First-principles data

According to GGA-PBEsol, trigonal Sc3C2 (scandium carbide) (P-3m1) (at 5 GPa) has a DOS within ~0.2 eV of E_F of 0.700 states/eV per atom.

According to LDA, HfNb2AlC4 (Pmmm) has a DOS within ~0.2 eV of E_F of 0.248 states/eV per atom.

At the LDA level, tetragonal Hf-Zr-Pd compound HfZr2Pd (P4/mmm) shows a DOS within ~0.2 eV of E_F of 0.783 states/eV per atom.

According to r²SCAN, orthorhombic Mo-Cu compound Mo3Cu (Cmmm) has a DOS within ~0.2 eV of E_F of 0.572 states/eV per atom, a mean Fermi velocity ⟨v_F⟩ of 6.224 10⁵ m/s, a Drude plasma energy ħω_p averaged over directions of 6.765 eV and an orientation-averaged ρλ product of 7.861 10⁻¹⁶ Ω m².